When the reaction of adsorbed HfBr4 with adsorbed H to form adsorbed HfBr3 and HBr on the Si-terminated (210) surface of HfSi (lattice constants b < c < a) is calculated with r2SCAN+rVV10//rev-vdW-DF2 (remark: the same calculation in rev-vdW-DF2 missed its lab check; the saddle is only one stage's, and another may be higher; DFT didn't follow the whole path), the reaction barrier referenced to the separately adsorbed reactants is 2.05 eV.

When a surface As atom (bonded to 3 Ga, and to Zr of the adsorbate; 0.2 Å below the adsorbate-free surface's top heavy atom) beside intact adsorbed Zr(NMe2)4 on clean (110) surface of GaAs (0.74 nm⁻² coverage) is calculated with r2SCAN ΔSCF on r2SCAN+rVV10 geometries (remark: its lab check passed, but had no case like this), the As 3d5/2 binding energy shift relative to the substrate peak is -0.40 eV, the initial-state contribution to the substrate-referenced arsenic 3d5/2 binding-energy shift is -0.56 eV and the As 3d5/2 XPS shift due to final-state effects, measured from the substrate's own peak is 0.16 eV.

We ran PBEsol on r2SCAN geometries on rhodium diffusion via vacancies in hexagonal titanium silicon carbide in P63/mmc (on the Si sublattice, in a pair with one Si vacancy) (remark: not checked against measurements) and found that its vacancy–solute binding energy, positive for attraction is 0.03 eV.

We ran hybrid DFT (HSE06) on rhenium at the titanium position in tetragonal strontium titanate in I4/mcm (charge +2, spin 1/2, about C1 symmetry, nucleus: Ti with 6 O at 1.89 to 2.01 Å, 3.95 Å from the atom with the most spin) (remark: not checked against measurements; some of the distortion may be the host's own) and found that its nuclear quadrupole coupling constant C_Q of ⁴⁷Ti is 9.41 MHz and its asymmetry parameter η is 0.33.

When the band of the skeletal bend at N bonded to two C, Ir and Ti (mixed with the skeletal bend at Ti bonded to three Ir and three N; the lower in wavenumber of 2 such; 2 modes per cell) at the reacting site after the step Ti(NMe2)4 → Ti(NMe2)3* + NMe2* on clean Ir(111) (1.0 nm² surface cell) is calculated with r2SCAN+rVV10 (remark: such values missed their lab check in r2SCAN+rVV10; the product may have lower forms), the lowest harmonic frequency in the band is 468 1/cm and the highest harmonic normal-mode frequency within the band is 477 1/cm.

When an O atom (bonded to 2 In and 2 Zn; 2.92 Å from the defect) at interstitial H (charge +1; as a hydroxyl; nearest metals Zn at 2.4 Å, Zn at 2.4 Å, Zn at 2.5 Å, Zn at 2.6 Å and In at 2.6 Å) in amorphous In-Zn oxide (In:Zn = 1:2) is calculated with DFT (r2SCAN) (remark: not checked against measurements; a learned potential made the glass; without the cell's charged background, about 0.2 eV higher per unit of positive charge; with the core hole its sign may differ), the O 1s XPS binding energy shift (initial-state approximation) referenced to the mean of all O sites in the defect-free film is 0.38 eV and the initial-state O 1s core-level shift (CLS) from the same atom's binding energy in the pristine structure is 0.06 eV.

When gaseous MoCl5(SMe2) (name: pentachloro(dimethyl sulfide)molybdenum) is calculated with binary-encounter-Bethe (BEB) theory on Hartree-Fock orbitals with an ωB97M-V threshold (remark: not checked against measurements; its ionization threshold is unsure), the σ_ion (total, electron impact, 10 eV) is 0.0781 Å², the σ_ion (total, electron impact, 12 eV) is 0.401 Å² and the σ_ion (total, electron impact, 15 eV) is 3.05 Å².

We ran PBEsol on HSE06 geometries on yttrium at the hafnium position complexed with fluorine at the oxygen position in monoclinic hafnium oxide (charge +1, spin 1/2, on the O site with 3 Hf at a mean 2.08 Å, about C1 symmetry, nucleus: Hf with 7 O at 2.04 to 2.24 Å, 2.15 Å from the atom with the most spin) (remark: the isotropic part lacks core polarization) and found that its isotropic component of the ¹⁷⁷Hf hyperfine tensor is -11.4 MHz and its axial part (A∥ − A_iso)/2 of the ¹⁷⁷Hf hyperfine tensor is -0.45 MHz.

We ran ωB97M-V//ωB97X-D3(BJ) on the gas-phase dissociation BMe2(Me-amd)⁺ → BMe2 + Me-amd⁺ (rearranged) (Me-amd: N,N'-dimethylacetamidinato) (remark: not checked against measurements) and found that its energy change on dissociation at 0 K is 5.66 eV.

We ran r2SCAN+rVV10 on the reaction O-SiH(NMe2)(OH)* + H2O → O-SiH(OH)2* + HNMe2 (co-reactant's ligand exchange; following O-H* + SiH(NMe2)3 → O-SiH(NMe2)2* + HNMe2 and then O-SiH(NMe2)2* + H2O → O-SiH(NMe2)(OH)* + HNMe2; the grafted Si is bonded to one O of the surface) on SiO2(101) (α-cristobalite, 4.9 single silanols/nm²) (cell area 1.63 nm²) and found that its highest occupied level of the slab relative to the vacuum level after the reaction and removal of any gaseous product is -8.24 eV, its vacuum-aligned lowest empty level of the slab after reaction and purge of any gaseous product is -1.60 eV and its Δμ_⊥ per cell after the step vs. the surface before it (positive outward, any gas product removed) is -0.33 e Å.

When MoP in P-6m2 (WC-type structure, in tension along [0001], other stresses relaxed) is calculated with DFT (r2SCAN) (remark: past the first instability in r2SCAN), the d(Mo–P) of the most stretched bond at tensile strain ε = 32.5% is 2.691 Å, the d(Mo–P) of the most stretched bond at tensile strain ε = 35% is 2.717 Å, the d(Mo–P) of the most stretched bond at tensile strain ε = 37.5% is 2.742 Å, the d(Mo–P) of the most stretched bond at tensile strain ε = 40% is 2.767 Å and the d(Mo–P) of the most stretched bond at tensile strain ε = 42.5% is 2.794 Å.

We ran rev-vdW-DF2 on adsorbed cyclo-CH2CH2CH2CH2CH on the (100) surface of rhodium (remark: some starts fell apart, so it may be short-lived) and found that its minimum adsorbate–surface C–Rh distance is 2.10 Å, its minimum adsorbate–surface H–Rh distance is 1.97 Å, its longest C-C bond length in the adsorbate is 1.55 Å and its internal C-H bond length of the adsorbate is 1.14 Å.

We ran DFT (r2SCAN) on hafnium at the aluminum position complexed with carbon at the oxygen position in α-alumina (charge 0, C1 symmetry, atom: the defect's C, with 3 Al and 1 Hf as neighbours) and found that its maximum eigenvalue of the atom's 3×3 on-site Hessian block (all other atoms frozen) is 34.2 eV/Å², its self-force constant along the middle principal axis with the rest of the lattice frozen is 26.4 eV/Å² and its on-site force constant along the softest direction (all other atoms fixed) is 14.8 eV/Å².

When Re impurity at the (11-21) symmetric tilt boundary with [1-100] tilt axis in hexagonal close-packed Ru (Ru substitutional site, 0.7 Å off the boundary plane, 1 solute/0.84 nm²) is calculated with DFT (r2SCAN) (remark: this method missed its lab check), the E_seg vs. substitutional solute in bulk Ru (E_seg < 0: segregation favored) is -0.01 eV.

We ran ωB97M-V/C-PCM//B3LYP-D4 on the cluster-model (Si10, H-capped, (100)-like) edge Si(OH)F-Si bond under oxidation by H2O2 with HCl in aqueous solution (extra explicit H2O: 3, etchant: 1 M and preassociated, oxidation: multistep) (remark: this method missed its lab check; the change with temperature is unreliable) and found that its base-10 logarithm of the per-bond Eyring rate in s⁻¹ at 80 °C and a pre-associated etchant concentration of 1 mol L⁻¹ is 1.3.

We ran r2SCAN-D4/SMD//B3LYP-D4 on the reaction of aqueous NH2O⁻ with Si(OSiH3)(SiH3)2-H (a cluster model of the native oxide on silicon) that breaks the Si-H bond (3 additional explicit water molecules, 1 M etchant, associative mechanism) (remark: this method missed its lab check) and found that its ΔG‡ at 25 °C (maximum rise in G from the reactants or any prior minimum) is 56.9 kJ mol⁻¹ and its lg(k/s⁻¹) per bond from Eyring theory at 25 °C and c(etchant) = 1 mol/L is 2.8.

When the reaction Si-N + HBr → Si-Br + H-N of one molecule with one Si-N bond in amorphous SiOCN with 11% H (modelled as Si40O40N18C10H14) (at one 1.78 Å bond picked as typical, with the attacked Si bonded to 1 O, 2 N and 1 C, and the leaving N to 3 Si at angles of 109° and 126° to the bond) is calculated with PBE0-D3(BJ) on r2SCAN+rVV10 geometries (remark: not checked against measurements; the glass is a bond-switching model), the E(pre-reaction complex) − E(empty glass) − E(free molecule) is -0.63 eV.

When an O atom (bonded to 1 Si at 1.59 Å and 1 Hf at 1.96 Å with an angle of 154°; 3.2 Å from the defect's centre; 1.5 Å into the amorphous SiO2 from the interface) at an O vacancy with added 2 H (charge 0; 1.2 Å into the monoclinic HfO2 from the interface) in a stack of monoclinic HfO2(001)/amorphous SiO2 stack is calculated with r2SCAN ΔSCF on HSE06 geometries (remark: atoms' shifts narrowly missed their lab check; one small model of the interface; includes this model's interface dipole), the O 1s core-electron binding energy (CEBE) minus its mean inside the monoclinic HfO2 without the defect is 0.08 eV.

We ran DFT (r2SCAN) on Y- and H-doped o-Hf0.5Zr0.5O2 (Pca2₁), Y on 6.25% of cation sites and H on 3.12% of anion sites (all stresses relaxed to zero, one SQS model Hf15Zr15Y2O62H2, homogeneous (not domain-wall) switching with polar and spacer layers swapped) (remark: not checked against measurements; another path to the same state is lower) and found that its ferroelectric switching barrier is 77.7 meV per formula unit.

When strontium at the molybdenum position in 2H-molybdenum diselenide in P63/mmc is calculated with DD-RSH-CAM (remark: not converged with the cell's size), the zero-phonon line for hole capture in charge state -2 is 0.97 eV, the Franck–Condon relaxation energy on hole trapping by the -2 charge state is 0.02 eV, the PL peak position for radiative hole capture by the -2 charge state is 0.94 eV and the luminescence band width at 300 K for capture of a hole by the defect with charge -2 is 0.08 eV.

We ran DFT (r2SCAN) on the recoil ejection of SiBr from the surface of (100) face of silicon, 2×1 reconstructed and covered with one hydrogen per dimer atom, after 0.8 hydrogen atoms per square nanometer are swapped for bromine (1.18 nm² cell, 0 K, initial velocity along the outward normal given to the whole SiBr unit, which is anchored by 3 Si-Si bonds and whose Si sits 2.08 Å below the top atom) (remark: Bader's method divides the host's own bonds unreliably) and found that its q_Bader of the kicked Si (before the kick) is 0.46 e and its mean Bader charge on the bonded Si neighbors before the kick is 0.22 e.

When an O atom (neighbours In at 2.10 Å (which has 5 O), In at 2.17 Å (6 O), In at 2.24 Å (6 O), In at 2.26 Å (6 O)) in amorphous In-Zn oxide (In:Zn = 5:1) (defect-free, quenched sample 4, 1 eV broadening, energy scale calibrated to ZnO's measured peak) is calculated with r2SCAN with half a core hole (remark: not checked against measurements; a learned potential made the glass), the absolute height of the 1st of 3 peaks in the oxygen K-edge absorption spectrum is 1.20 Mb, the oxygen K-edge photoabsorption cross section at peak 2 of 3 is 1.09 Mb and the O K-edge XANES peak cross-section (peak 3 of 3) is 0.66 Mb.

When a Zn atom (bonded to 4 O; to 5 O without the defect; 2.37 Å from the defect) at interstitial H (charge -1; as a hydroxyl; nearest metals Zn at 2.4 Å, Ga at 2.4 Å, Ga at 2.5 Å, Ga at 2.7 Å and In at 2.9 Å) in amorphous InGaZnO_x (In/Ga/Zn molar ratio 3/2/1) is calculated with DFT (r2SCAN) (remark: such values missed their lab check; a learned potential made the glass; metals trap two of the electrons, and in HSE06 such forms are almost never as stable as charge +1; includes a lasting rearrangement of the glass), the nuclear quadrupole coupling constant C_Q of ⁶⁷Zn is -24.8 MHz and the electric field gradient asymmetry parameter is 0.58.

When a surface O atom (bonded to Ga, and to Hf of the adsorbate; 0.1 Å below the adsorbate-free surface's top heavy atom) beside reacted HfCp(NMe2)3 (turned into C11H25HfN3 (with H2 from the slab, on O)) on (010)-oriented β-Ga2O3 with a hydroxylated surface (terminal OH: 5.8 × 10¹⁴ cm⁻², bridging OH: 5.8 × 10¹⁴ cm⁻²) (0.73 nm⁻² coverage) is calculated with PBEsol ΔSCF on r2SCAN+rVV10 geometries (remark: its lab check passed, but had no case like this; other products may be lower), the O 1s binding energy (referenced to the vacuum level of the adsorbate-free surface, calibrated to one measured line) is 535.16 eV and the O 1s binding energy shift relative to the substrate peak is -0.61 eV.